First-principles data

Formula  System  Functional  Remark  E$_{TS}$(covered) − E$_{TS}$(clean), both relative to the gas phase [eV]
reaction NH3* → NH2* + H* on Ru(0001) precovered with 1.9 chd per nm²  1.59 nm² cell, chd: 1,3-cyclohexadiene  RPBE//rev-vdW-DF2  the clean surface's cell may differ in width  0.25